Computed values

Q: What does HSE06@PBE give for the (001) surface of Na3SbS4 [I-43m] (14.2 Å film)?
A: The calculated band gap is 3.14 eV.

Q: What does SevenNet-l3i5 (machine-learned potential) give for IrO4Ti [Cmmm]?
A: The B_0 is 233 GPa.

Task: estimate the DFT-PBE result for InN2Sc [P3m1] (remark: doubtful: it includes the strain energy of another functional's geometry).
Answer: formation energy per atom -0.76 eV per atom

Task: estimate the vdW-DF-C09 result for Sn_Zr (site 2 of 2) in MoN4Zr3 [P-6m2] (1 out of 12).
Answer: electronic DOS in a window of about ±0.4 eV centered on the Fermi energy 0.591 states/eV per atom

Q: What does DFT-PBEsol give for a neutral Si vacancy (10-fold site) in HfTiSi4 [F222] (36-atom cell, from the pure elements)?
A: The E_form is 2.73 eV.

Q: What does LAK give for Bi_Te^{0} (site 4 of 4) in a sheet of Bi2InS2SbTe4 (20-site supercell) (remark: doubtful)?
A: The EA is 4.81 eV.

Q: What does WC give for the (11-20) face of HgMgS2 [R3m] (8.1-Å-thick slab)?
A: The E_vac − E_VBM is 6.04 eV.

Q: What does DFT-PBEsol give for a slab cut parallel to the (11-20) plane of YB2 (yttrium diboride) (~10 Å thick, outermost Y replaced by Zr)?
A: The calculated band gap is 0.00 eV.

Task: estimate the rev-vdW-DF2 result for GeSe2Sn [Pmc2_1].
Answer: mean atomic volume 25.4 Å^3/atom

Task: estimate the PET-MAD-S 1.6 (machine-learned potential) result for the (1 0 0) face of Al3Ga2Sb5 [C2] (4.8-Å-thick slab).
Answer: surface formation energy 0.97 J m⁻²

Q: What does DFT-PBE give for a neutral C vacancy (site 2 of 3) in Zr4WC5 [R-3m] (30-atom cell)?
A: The electronic DOS in a window of about ±0.4 eV centered on the Fermi energy is 0.291 states/eV per atom.

Q: What does PBEsol+D3 give for the (001) surface of theta-Al2O3 [C2/m] (11.0 Å film)?
A: The E_vac − E_VBM is 6.70 eV.

Q: What does DFT-PBE give for the (1 0 0) face of Ag2Na2OTe [Cmm2] (8.2-Å-thick slab)?
A: The E_vac − E_VBM is 3.72 eV.

Q: What does PBE+D3(BJ) give for C substituting for As in Li4Zn4AsP3 [P-43m] (1 in 4) (remark: doubtful: it includes the strain energy of another functional's geometry)?
A: The energy of substitution is 2.96 eV.

Task: estimate the DFT-PBEsol result for the (0 0 1) face of C54 titanium disilicide (8.5-Å-thick slab).
Answer: surface formation energy 2.16 J m⁻²

Q: What does PET-OMAD-S (machine-learned potential) give for the (1 0 0) face of GePt2Si [Pmn2_1] (7.3-Å-thick slab)?
A: The surface formation energy is 1.53 J m⁻².

Task: estimate the WC result for β-MgPd3 [Pm-3m].
Answer: electronic DOS in a window of about ±0.2 eV centered on the Fermi energy 0.988 states/eV per atom and Fermi-surface average of v_F 3.586 10⁵ m/s

Task: estimate the DFT-PBE result for V_Ga^{0} in CdGa4MgO8 [F-43m] (28-site supercell).
Answer: average outward relaxation of the first-neighbor shell around the defect 0.228 Å and largest displacement magnitude among host-lattice atoms 0.280 Å

Q: What does DFT-PBE give for Fe substituting for Pd in LiPd2Cu [Fm-3m] (1 in 16)?
A: The energy of substitution is 1.10 eV.

Q: What does DFT-PBEsol give for the (0 1 0) face of BiSbTe4 [C2/m] (4.6-Å-thick slab)?
A: The E_vac − E_VBM is 4.00 eV.

Task: estimate the DFT-PBE result for MgAg [P3m1] (remark: doubtful).
Answer: electronic DOS in a window of about ±0.4 eV centered on the Fermi energy 0.279 states/eV per atom

Task: estimate the DFT-r2SCAN result for the (0 0 1) face of C3Ta2Zr [Immm] (14.5-Å-thick slab).
Answer: workfunction 4.23 eV

Task: estimate the PET-OMat-S+D3(BJ) (machine-learned potential) result for a free-standing 2D crystal of BrMoTe4 [P-1] (1 ML).
Answer: cleaving energy 0.39 J m⁻²

Q: What does PET-MAD-S 1.6 (machine-learned potential) give for Bi2I2SSe [Pmc2_1]?
A: The formation energy per atom is -0.58 eV per atom.